First-principles data

According to PBE, MgZnSe2 (R-3m) (+2% uniaxial strain along [0001], other dimensions held) (remark: doubtful: the gap is so narrow that the bands may be inverted) has a m$_h$* (harmonic average over directions) of 0.592 m₀.
At the vdW-DF-cx level, Cs$_2$PbGeI$_6$ (Fm$\bar{3}$m) (+2% biaxial strain in the (001) plane) shows a m$_h$* (harmonic average over directions) of 0.080 m₀.
At the GLLB-SC level, ordered MoS$_{1.5}$Se$_{0.25}$Te$_{0.25}$ (Pm) (at 8 GPa) (remark: doubtful: the gap is so narrow that the bands may be inverted) shows a m$_h$* (harmonic average over directions) of 0.657 m₀.
At the r²SCAN+D3(BJ) level, an atomically thin sheet of Bi$_2$InSbS$_6$ shows a m$_h$* (harmonic average over directions) of 1.032 m₀.